Calculated properties

1. a-SiO₂ functionalized with OH at 4.1 groups/nm², C atom (in C16H41HfN4; bonded to 3 H and C; C-C 1.52 Å) of reacted Hf(NEt2)4 (turned into C16H41HfN4 (with H from the slab, on O)), 0.34 nm⁻² coverage: PBEsol ΔSCF on r2SCAN+rVV10 geometries (remark: not checked against measurements; one small patch, and a learned potential made the glass; the surface is metastable, as it has a lower form; other products may be lower) core-level C 1s binding-energy shift (relative to C bonded to 3 H and C in gaseous Hf(NEt2)4) -0.80 eV